formula	space group	functional	volume [Å³/atom]
ordered Ga0.25Al0.75P0.25Sb0.75	R3m	PBEsol+D3(BJ)	26.2